Q: What does DD-r2SCAN give for vanadium at the Ga position in monoclinic IGZO (space group P2/m, #10) (with its cations ordered, in its lowest form at each charge) (remark: not checked against measurements)?
A: The (2+/+) defect level above the top of the valence band is 1.78 eV, the ∂(ε(+2/+1) − E_VBM)/∂P is -18 meV/GPa and the pressure coefficient of E_C − ε(+2/+1) is 41 meV/GPa.

Task: estimate the HISS result for interstitial N in wurtzite GaN (space group P63mc) (net spin 2 μB at charge +1 and 1 μB at charge 0) (remark: this method missed its lab check).
Answer: (+/0) defect level above the top of the valence band 2.39 eV and (+/0) defect level below the bottom of the conduction band 1.67 eV

Q: What does HSE06 give for P at the O position in wurtzite beryllia (space group P6₃mc, #186) (remark: the host's gap may be too narrow; not checked against measurements)?
A: The (2+/+) defect level above the top of the valence band is 2.85 eV, the (2+/+) defect level below the bottom of the conduction band is 6.71 eV, the (+/0) defect level above the top of the valence band is 3.16 eV, the (+/0) defect level below the bottom of the conduction band is 6.41 eV, the (0/−) defect level above the top of the valence band is 4.34 eV and the (0/−) defect level below the bottom of the conduction band is 5.23 eV.

Q: What does r2SCAN+rVV10 give for C on B's site beside a vacancy of N in free-standing monolayer h-BN (remark: an unsure charge correction; such values missed their lab check)?
A: The (−/2−) defect level above the top of the valence band is 5.62 eV and the ε(-1/-2) − E_vac is -0.42 eV.

Task: estimate the r2SCAN+rVV10 result for substitutional Cr on the S site in freestanding 2H-MoS₂ monolayer (remark: such values missed their lab check).
Answer: (+/0) defect level above the top of the valence band 0.28 eV, (+/0) defect level below the bottom of the conduction band 1.48 eV, ε(+1/0) − E_vac -5.88 eV, (0/−) defect level above the top of the valence band 1.30 eV, (0/−) defect level below the bottom of the conduction band 0.47 eV and ε(0/-1) − E_vac -4.86 eV

Task: estimate the HSE06 result for a substitutional Au impurity in germanium (remark: an unsure finite-size correction; spin-orbit coupling matters here, and is left out; less sure for a partly filled d or f shell; a charge may not be stable; this method missed its lab check).
Answer: (+/0) defect level above the top of the valence band 0.08 eV and (+/0) defect level below the bottom of the conduction band 0.68 eV
When Ge (Fd-3m) is measured, the defect level above the valence band is 0.044 eV (for Au, substitutional, donor, +/0 transition, DLTS) and the defect level below the conduction band is 0.7 eV (for Au, donor).

Q: What does r2SCAN with HSE06 band edges + a polaron self-interaction correction give for Al at the Ti position in rhombohedral BTO (space group R3m, #160) (remark: a charge may not be stable; the host's gap is unsure; the carriers probably lie mostly on the host's atoms; this method missed its lab check)?
A: The (+/0) defect level above the top of the valence band is 0.64 eV, the (+/0) defect level below the bottom of the conduction band is 3.32 eV, the (0/−) defect level above the top of the valence band is 0.78 eV and the (0/−) defect level below the bottom of the conduction band is 3.18 eV.

Q: What does HISS give for a F–vacancy defect pair (F(C)–Vac(Si)) in 4H-silicon carbide (on the hexagonal site of C and the quasi-cubic site of Si, net spin 0 μB at charge -1 and 1 μB at charge -2, in a metastable form at charge -2) (remark: this method missed its lab check)?
A: The (−/2−) defect level above the top of the valence band is 3.09 eV and the (−/2−) defect level below the bottom of the conduction band is 0.59 eV.

Task: estimate the DD-r2SCAN result for Pt on Ga's site in CuAu-I ordered InGaAs2 (space group P-4m2) (net spin 1 μB at charge 0 and 0 μB at charge -1).
Answer: (0/−) defect level above the top of the valence band 0.55 eV and (0/−) defect level below the bottom of the conduction band 0.10 eV

Q: What does DD-RSH-CAM + a hydrogenic model with r2SCAN's band mass give for H at the N position in anosovite-type tantalum(V) nitride (on the 8f site with 3 Ta neighbours at a mean 2.01 Å)?
A: The (2+/+) defect level above the top of the valence band is 2.29 eV, the (2+/+) defect level below the bottom of the conduction band is 0.01 eV, the (+/0) defect level above the top of the valence band is 2.30 eV and the (+/0) defect level below the bottom of the conduction band is 0.00 eV.

Q: What does r²SCAN give for B at an interstitial site in baddeleyite-type hafnia (in its lowest form at each charge) (remark: not checked against measurements)?
A: The (+/−) defect level above the top of the valence band is 4.04 eV, the ∂(ε(+1/-1) − E_VBM)/∂P is -2 meV/GPa and the pressure coefficient of E_C − ε(+1/-1) is 7 meV/GPa.

Q: What does HSE06 give for Au at an interstitial site in zincblende Ge₀.₅Si₀.₅ (space group F4̄3m, #216) (remark: a lower state may be missing; spin-orbit coupling matters here, and is left out; a less sure level; less sure for a partly filled d or f shell; this method missed its lab check)?
A: The (+/0) defect level above the top of the valence band is 0.76 eV and the (+/0) defect level below the bottom of the conduction band is 0.33 eV.

Task: estimate the G₀W₀@r2SCAN + r2SCAN relaxation energies result for Mo at the Ti position in rhombohedral ordered PbZr₀.₅Ti₀.₅O₃ (space group R3m, #160) (remark: less sure for a partly filled d or f shell; the host's gap is unsure; not converged with the cell's size; not checked against measurements).
Answer: (2+/+) defect level above the top of the valence band 2.50 eV

Q: What does HISS give for Ca on Al's site in wurtzite AlN (space group P63mc) (net spin 1 μB at charge 0 and 0 μB at charge -1) (remark: this method missed its lab check)?
A: The (0/−) defect level above the top of the valence band is 1.46 eV and the (0/−) defect level below the bottom of the conduction band is 5.16 eV.

Q: What does DD-RSH-CAM + a hydrogenic model with r2SCAN's band mass give for Mg at the In position in indium(III) antimonide (remark: an unsure finite-size correction; spin-orbit coupling matters here, and is left out; this method missed its lab check)?
A: The (0/−) defect level above the top of the valence band is 0.02 eV and the (0/−) defect level below the bottom of the conduction band is 0.42 eV.
Measurements on InSb (F-43m) find a defect level above the valence band of 0.0099 eV (for Mg, acceptor).

Task: estimate the HSE06 result for C at an interstitial site in beta-silicon nitride (in its lowest form at each charge) (remark: not checked against measurements).
Answer: (0/−) defect level above the top of the valence band 2.42 eV, ∂(ε(0/-1) − E_VBM)/∂P -2 meV/GPa and pressure coefficient of E_C − ε(0/-1) 16 meV/GPa

Q: What does HSE06 give for substitutional N at the O site in a-InGaZnO with In:Ga:Zn = 1:2:1 (at an O site originally bonded to Ga at 1.82 Å, Ga at 1.85 Å, Ga at 2.09 Å) (remark: a learned potential made the glass; not checked against measurements, and a related check on crystals missed; one site in one model; includes a lasting rearrangement of the glass)?
A: The (+/−) defect level above the top of the valence band is 2.01 eV.

Task: estimate the r2SCAN+rVV10 with HSE06 band edges result for Nb at the Sn position in alpha-stannous oxide (space group P4/nmm, #129) (remark: an unsure finite-size correction; less sure for a partly filled d or f shell; a charge may not be stable; this method missed its lab check).
Answer: (2+/+) defect level above the top of the valence band 0.24 eV and (2+/+) defect level below the bottom of the conduction band 0.03 eV

Q: What does r2SCAN with HSE06 band edges + a hydrogenic model with r2SCAN's band mass give for Sb at the Sn position in ordered inverse spinel zinc orthostannate (space group P4₁22, #91) (remark: the host's gap may be too narrow; this method missed its lab check)?
A: The (+/0) defect level above the top of the valence band is 3.24 eV and the (+/0) defect level below the bottom of the conduction band is 0.03 eV.

Q: What does HSE06 give for Mo at an interstitial site in macedonite (PTO) (remark: a lower state may be missing; less sure for a partly filled d or f shell; the host's gap is unsure; this method missed its lab check)?
A: The (5+/4+) defect level above the top of the valence band is 0.96 eV, the (5+/4+) defect level below the bottom of the conduction band is 2.18 eV, the (4+/2+) defect level above the top of the valence band is 1.72 eV and the (4+/2+) defect level below the bottom of the conduction band is 1.43 eV.

Task: estimate the HSE06 result for an adatom of Pt on free-standing monolayer InSe (remark: such values missed their lab check).
Answer: (+/0) defect level above the top of the valence band 0.13 eV, (+/0) defect level below the bottom of the conduction band 2.14 eV, ε(+1/0) − E_vac -6.30 eV, (0/−) defect level above the top of the valence band 2.39 eV, (0/−) defect level below the bottom of the conduction band -0.12 eV and ε(0/-1) − E_vac -4.05 eV

Q: What does DD-RSH-CAM give for Pt at an interstitial site in indium(III) phosphide (remark: a lower state may be missing; spin-orbit coupling matters here, and is left out; less sure for a partly filled d or f shell; this method missed its lab check)?
A: The (+/0) defect level above the top of the valence band is 0.42 eV and the (+/0) defect level below the bottom of the conduction band is 1.03 eV.

Task: estimate the HISS result for Co at an interstitial site in α-aluminum oxide (net spin 0 μB at charge +3 and 1 μB at charge +2, in a metastable form at charge +2) (remark: this method missed its lab check).
Answer: (3+/2+) defect level above the top of the valence band 2.58 eV and (3+/2+) defect level below the bottom of the conduction band 6.87 eV

Q: What does HSE06 give for interstitial oxygen in amorphous indium gallium oxide (In:Ga = 1:2) (at a site where it rests at charge 0 as a peroxide ion, with O bonded to Ga at 1.95 Å, In at 2.36 Å, and O bonded to Ga at 1.91 Å, In at 2.17 Å) (remark: a learned potential made the glass; not checked against measurements, and a related check on crystals missed; one site in one model; includes a lasting rearrangement of the glass)?
A: The (0/2−) defect level above the top of the valence band is 1.45 eV.